DFT results

A Zr atom (in C6H17N2OZr; bonded to 2 N and O, and to 2 O of the surface) of the adsorbed product of the step O-Zr(NEtMe)3* + H2O → O-Zr(NEtMe)2(OH)* + HNEtMe (earlier: Zr(NEtMe)4 binds at O-H and loses NEtMe as HNEtMe) on hydroxylated m-ZrO2(-111) at a bridging OH coverage of 4.5 nm⁻² (surface concentration Γ = 0.75 nm⁻²) was studied in HSE06 ΔSCF on r2SCAN+rVV10 geometries (remark: not checked against measurements; the product may have lower forms; less sure for a transition metal in a compound), where its core-level Zr 3d5/2 binding-energy shift (relative to Zr bonded to 4 N in gaseous Zr(NEtMe)4) equals 0.44 eV.